Crystal; Case; Functional; Remark; Thermochemical threshold energy at 0 K [eV]
gas-phase dissociative electron attachment e⁻ + Ru(CO)4(OH2) → Ru(CO)3(OH2)⁻ (as loosely held pieces) + CO; -; r²SCAN-D4//ωB97X-D3(BJ); not checked against measurements; -0.14
dissociative electron ionisation of an isolated CoOCl₂ molecule giving neutral CoCl₂, O⁺ and 2 outgoing electrons; -; ωB97M-V//ωB97X-D3(BJ); "not checked against measurements; unsure, as CCSD(T) disagrees"; 15.08
gas-phase dissociative ionization e⁻ + Mo(CO)3(CNMe) → Mo(CO)2(CNMe) + CO⁺ + 2 e⁻; CNMe: methyl isocyanide; B2GP-PLYP-D3(BJ)//ωB97X-D3(BJ); not checked against measurements; 15.92
polar dissociation of an isolated NO₂ molecule to NO⁺ and O⁻ by electron impact; -; CCSD(T)//ωB97X-D3(BJ); not checked against measurements; 10.83